Simulation summary

| compound | space group | case | method | remark | surface energy [J/m2] |
|---|---|---|---|---|---|
| Ti5Te4 | I4/m | (001) surface, 5.6 Å film | PBE | - | 0.98 |
| Ca₂InN | Cmcm | (001) facet, 7.5 Å thin film | PBE | - | 0.59 |
| TaAs | I4₁md | (100) facet, 8.6 Å thin film | PET-OMat-S+D3(BJ) (machine-learned potential) | - | 2.94 |
| In₃P₂Sb | P3m1 | (112̄0) facet, 4.4 Å thin film | PBE | - | 0.33 |
| CdSnP₂ | R3m | (112̄0) facet, 8.5 Å thin film | MACE-MPA-0 (machine-learned potential) | - | 0.40 |
| CoRh | P4/mmm | (110) facet, 5.6 Å thin film | MACE-MPA-0 (machine-learned potential) | - | 2.34 |
| NbAs | I41md | (100) surface, 5.2 Å film | SCAN | doubtful: it includes the strain energy of another functional's geometry | 2.46 |
| MnS | Fm3̄m | (001) facet, 12.4 Å thin film | LDA (VWN) | not the ground state; doubtful: it includes the strain energy of another functional's geometry | 0.62 |
| ZrCoBi | F-43m | (110) surface, 8.7 Å film | SevenNet-0 (machine-learned potential) | - | 1.07 |
| rock-salt PbTe | Fm3̄m | (001) facet, 16.1 Å thin film | r2SCAN | doubtful: it includes the strain energy of another functional's geometry | 0.22 |
| ordered Cd₀.₅Zn₀.₅Se | Cm | (010) facet, 4.1 Å thin film | PBEsol | - | 0.28 |
| Ag₃In | P3̄m1 | (101̄0) facet, 10.4 Å thin film | LDA | - | 0.79 |
| NaCl-type LiH | - | (110) facet, 9.8 Å thin film | MACE-MPA-0 (machine-learned potential) | - | 0.92 |
| Ga₂BAsSb₂ | Imm2 | (100) facet, 4.0 Å thin film | r2SCAN | doubtful: it includes the strain energy of another functional's geometry | 0.40 |
| TiCoCu₂ | Pmmm | (110) facet, 8.7 Å thin film | MACE-MPA-0 (machine-learned potential) | - | 1.43 |
| θ-Al₂Cu | - | (101) facet, 9.5 Å thin film | WC | doubtful: it includes the strain energy of another functional's geometry | 1.30 |
| GaAl₂As₃ | P3m1 | (112̄0) facet, 10.0 Å thin film | PET-OMat-S (machine-learned potential) | - | 0.66 |
| ZrPtSi | F4̄3m | (110) facet, 10.8 Å thin film | PET-OMAD-S (machine-learned potential) | - | 2.08 |
| ordered Sc₀.₅Al₀.₅N | R3m | (112̄0) facet, 4.8 Å thin film | PET-OMat-S (machine-learned potential) | - | 1.56 |
| Pd₃PtTe₄ | P3̄m1 | (101̄0) facet, 7.2 Å thin film | r2SCAN | doubtful: it includes the strain energy of another functional's geometry | 0.37 |
| RhNiAl₂ | P4/mmm | (110) facet, 4.1 Å thin film | MACE-MPA-0 (machine-learned potential) | - | 1.72 |
| LaY | P6̄m2 | (112̄0) facet, 5.3 Å thin film | vdW-DF-C09 | doubtful: it includes the strain energy of another functional's geometry | 1.24 |
| NiCuAl₂ | Imm2 | (100) facet, 5.5 Å thin film | PBE | doubtful: it includes the strain energy of another functional's geometry | 1.37 |
| ScBN₂ | C2/m | (100) facet, 10.1 Å thin film | MACE-MPA-0 (machine-learned potential) | - | 1.46 |
| Ag₂CuAl | Cm | (010) facet, 7.4 Å thin film | LDA | doubtful: it includes the strain energy of another functional's geometry | 1.72 |
| Na3LiS4 | P-6m2 | (11-20) surface, 4.3 Å film | PBEsol | - | 0.35 |
| TiVO₄ | I4̄m2 | (100) facet, 3.8 Å thin film | PET-OMat-S (machine-learned potential) | - | 0.42 |
| orthorhombic BaCl2 | Pnma | (010) surface, 7.0 Å film | PET-OMat-S+D3(BJ) (machine-learned potential) | - | 0.42 |
| orthorhombic PtSi | Pnma | (001) surface, 11.8 Å film | optB86b-vdW | doubtful: it includes the strain energy of another functional's geometry | 1.74 |
| wakefieldite (YVO₄) | - | (110) facet, 10.1 Å thin film | PBEsol | - | 0.81 |
| HfWC | P3m1 | (112̄0) facet, 6.2 Å thin film | PET-OMat-S (machine-learned potential) | - | 2.80 |
| ordered Sc₀.₆Al₀.₄N | C2/m | (100) facet, 17.6 Å thin film | MACE-MPA-0 (machine-learned potential) | - | 2.43 |